DFT results

VAl (Cm) by MACE-MPA-0 (machine-learned potential) => volume 14 Å³/atom
AgGaTe₂O₈ (C2/m, no. 12) by r2SCAN => volume 14 Å³/atom